Calculated properties

In8Te4SeS3, sheet by hybrid DFT (HSE06) (remark: doubtful: it includes the strain energy of another functional's geometry) => mixing enthalpy ΔH_mix with respect to In₂TeSe and In₂TeS in the same 2D structure -0.387 meV/atom